## glassy InGaZnO4, O atom (bonded to 3 In and 1 Zn at 2.06 to 2.24 Å), undefected host, quenched structure no. 8
LAK on r2SCAN geometries results
remark: such values missed their lab check; a learned potential made the glass; the sign means little, as η is near 1
quadrupole coupling C_Q of ¹⁷O: -2.88 MHz

## solid Sn(C9H15N2Si)Cl3 (C9H15N2Si has SMILES Cc1cccc([N-][Si](C)(C)C)n1), molecular crystal, space group P-1, 4 formula units per primitive cell
rev-vdW-DF2 results
density: 1.776 g/cm³